{"formula": "Sb4SeS5", "sg": "Cm", "xc": "PBE+D3", "volume [Å³/atom]": 25.4}
{"formula": "GeBiSbTe4", "sg": "R3m, no. 160", "case": "neutral missing Sb atom, periodic cell with 28 atoms", "xc": "rev-vdW-DF2", "computed largest gap near EF [eV]": 0.259, "computed energy gap between occupied and unoccupied states [eV]": 0.000, "experimental value": "undoped GeBiSbTe4 (trigonal, R-3m): band gap 0.2 eV"}
{"formula": "NaAgP4Bi2Se12", "sg": "P1, no. 1", "xc": "HSE06+D3(BJ)", "remark": "doubtful: it includes the strain energy of another functional's geometry", "NaP2BiSe6–AgP2BiSe6 mixing energy (P21 endmembers as reference) [meV per atom]": 2.952}
{"formula": "Au3Sc", "sg": "P6_3/mmc, no. 194", "xc": "PBE", "heat of formation [eV atom⁻¹]": -0.60}
{"formula": "PbCaF4", "sg": "R-3m, no. 166", "case": "neutral missing Ca atom, biaxial ε∥ = -1% in (0001) ({111} in cubic indices), 24 atoms/cell", "xc": "PBEsol", "computed largest gap near EF [eV]": 3.443, "computed energy gap between occupied and unoccupied states [eV]": 1.042}
{"formula": "Pb2HfSi3N8", "sg": "Pm, no. 6", "xc": "PBE", "electron effective mass m* [m_e]": 0.37}
{"formula": "CdHgZn2S4", "sg": "P3m1", "xc": "PBEsol", "C13 [GPa]": 47.13, "C33 [GPa]": 127.8, "C44 [GPa]": 19.90, "polycrystalline Poisson's ratio ν (Hill average)": 0.346, "polycrystalline longitudinal sound velocity [km s⁻¹]": 4.245, "isotropic aggregate VS [km s⁻¹]": 2.059}
{"formula": "MoTe4Br", "sg": "P-1", "case": "Cl substituting for Te (site 3 of 4), 1 in 16", "xc": "HSE06@PBE", "remark": "doubtful", "computed largest gap near EF [eV]": 0.688, "net μ_spin per cell [μB]": 1}
{"formula": "rutile-type CaBr2", "case": "neutral Cu at an interstitial site, 24-atom supercell, Br-rich conditions", "xc": "PBE", "remark": "doubtful: it includes the strain energy of another functional's geometry", "defect formation energy [eV]": 3.20}
{"formula": "1T-HfS2", "sg": "P-3m1", "case": "sheet, 4 layers", "xc": "HSE06@PBE", "computed smallest direct gap [eV]": 2.882}
{"formula": "InBi", "sg": "P4/nmm", "case": "(100) surface, 7.5 Å film", "xc": "WC", "electronic density of states near the Fermi level (within about 0.2 eV) [states/eV per atom]": 0.576}
{"formula": "PtBaSi(001) slab", "sg": "P2_13, no. 198", "case": "film thickness 9.9 Å", "xc": "PBE", "E_vac − EF [eV]": 2.99}
{"formula": "CuAu-ordered Ga2SbAs", "sg": "P-4m2, no. 115", "case": "neutral missing Sb atom, periodic cell with 32 atoms", "xc": "PBE", "average displacement of first-nearest-neighbor atoms away from the defect site [angstrom]": -0.496, "largest atomic shift in the host crystal [angstrom]": 0.688}
{"formula": "tetragonal Mn2As", "sg": "P4/nmm", "case": "(001) surface, 19.0 Å film", "xc": "PBEsol", "electronic density of states near the Fermi level (within about 0.2 eV) [states/eV per atom]": 0.917, "electron spin polarization in an energy window around EF [%]": -42.18, "largest atomic spin magnetic moment [μB]": 3.376}
{"formula": "InAlB10As12", "sg": "Cm, no. 8", "xc": "HSE03", "remark": "doubtful: it includes the strain energy of another functional's geometry", "AlB5As6–InB5As6 mixing energy (Pm endmembers as reference) [meV per atom]": 0.981}
{"formula": "Nb2Hf3C2N3", "sg": "Imm2, no. 44", "xc": "PET-OMat-S (machine-learned potential)", "volume [Å³/atom]": 11.7}